First-principles data

crystal	case	method	remark	result
step with initial state cyclo[C(C(CH₂)(CH₃))CHCHC(CH₃)CHCH]* and final state cyclo[C(C(CH₂)₂)CHCHC(CH₃)CHCH]* + H* on Ru (101̄5)	-	harmonic transition-state theory on RPBE//rev-vdW-DF2	-	log10 of the forward rate constant in s⁻¹ (200 °C) 6.3; log10 of the forward rate constant in s⁻¹ (300 °C) 7.4; log10 of the forward rate constant in s⁻¹ (400 °C) 8.2; log10 of the backward rate constant in s⁻¹ (300 °C, per site at unit coverages) 6.5; log10 of the reaction probability per collision from the gas (300 °C) 0.0
HCOOH(ads) → CHOH(ads) + O(ads) on Mo(110) at a Cl precoverage of 5.3 nm⁻²	1.12 nm² of surface per periodic cell	harmonic transition-state theory on rev-vdW-DF2	this method missed its lab check on clean surfaces' barriers; the layer rearranges into a higher form than its reference, and a lower one may exist; the barrier may be too high, as the path starts above the reactants' lowest state	log10 of the forward rate constant in s⁻¹ (200 °C) 9.7; log10 of the forward rate constant in s⁻¹ (300 °C) 10.3; log10 of the forward rate constant in s⁻¹ (400 °C) 10.8
reaction between adsorbed CH and one oxygen adatom giving adsorbed OH and a carbon adatom on the (111) face of rhodium	-	harmonic transition-state theory on RPBE//rev-vdW-DF2	-	log10 of the forward rate constant in s⁻¹ (200 °C, per site at unit coverages) -5.7; log10 of the forward rate constant in s⁻¹ (300 °C, per site at unit coverages) -2.4; log10 of the forward rate constant in s⁻¹ (400 °C, per site at unit coverages) 0.0; log10 of the backward rate constant in s⁻¹ (300 °C, per site at unit coverages) 3.1
decomposition of surface-bound OCHNCHO to surface-bound OCHNCO and hydrogen adatom on Cu(111)	-	harmonic transition-state theory on rev-vdW-DF2	this method missed its lab check on barriers	log10 of the forward rate constant in s⁻¹ (200 °C) -0.2; log10 of the forward rate constant in s⁻¹ (300 °C) 2.2; log10 of the forward rate constant in s⁻¹ (400 °C) 3.9; log10 of the backward rate constant in s⁻¹ (300 °C, per site at unit coverages) 8.8